Computed values

Q: What does HSE06 give for Ce$_6$Ga$_2$ON [No. 225] (remark: doubtful)?
A: The excess enthalpy over a mechanical mixture of Pm$\bar{3}$m Ce$_3$GaN and Pm$\bar{3}$m Ce$_3$GaO is -18.87 meV atom⁻¹.